Simulation summary

* Al3O14Si2Sr3V [P321, #150]: r2SCAN density 3.939 g/cm³, mean distance to the nearest neighbour 1.800 Å, lattice constant a 8.160 Å, lattice constant c 4.934 Å, mean distance from the V site to its 6 nearest neighbours 1.881 Å